Simulation summary

formula, space group, system, method, remark, result, measured
Cu2HgBrCl2I, P1, +1.6% biaxial strain in the (001) plane, HSE, -, lattice parameter along the a axis 5.989 Å; cell length b 6.042 Å; c lattice constant 6.806 Å; theoretical density 4.974 g/cm^3; mean nearest-neighbour distance 2.442 Å; minimum first-shell distance around Cl 2.326 Å, -
Zr2NiAl, "Pmm2, #25", -, r²SCAN, -, theoretical density 6.170 g/cm^3; mean nearest-neighbour distance 2.702 Å; lattice parameter along the a axis 3.302 Å; cell length b 4.541 Å; c lattice constant 4.813 Å; avg. 1NN shell distance (Zr site) 2.979 Å, -
beryllium selenide, "P42/mnm, #136", +1% axial strain in the [001] direction, GGA-PBEsol, -, lowest q = 0 optical phonon frequency ν_opt (minus sign if imaginary) 36.26 1/cm; direction-averaged lattice contribution to the thermal conductivity at 300 K 38.38 W m⁻¹ K⁻¹; lattice thermal conductivity κ⊥ (normal to c) at 300 K 31.35 W m⁻¹ K⁻¹; c-axis lattice thermal conductivity at 300 K 52.45 W m⁻¹ K⁻¹; direction-averaged lattice contribution to the thermal conductivity at 300 K with every element isotopically pure 50.41 W m⁻¹ K⁻¹, -
NaLi3Cl2I2, "C2, #5", -, DFT-LDA, doubtful: it includes the strain energy of another functional's geometry, ΔEf -1.7 eV per atom, -
TiPd4, "I4/m, #87", -, DFT-LDA, doubtful: it includes the strain energy of another functional's geometry, ΔEf -0.5 eV per atom, -
TiTaGaC, "P-3m1, #164", under biaxial strain of -3% in the (0001) plane, r²SCAN, -, lowest q = 0 optical phonon frequency ν_opt (minus sign if imaginary) 78.82 1/cm, -
TaAg2Cu3, P4mm, at 16 GPa, HSE, without LO-TO splitting, ω_max(Γ) 258 1/cm, -
stannous iodide, "R-3m, #166", cell parameters taken from PbI2, DSH, -, computed bandgap 2.8 eV, unstrained SnI2 (C2/m): band gap = 2.4 eV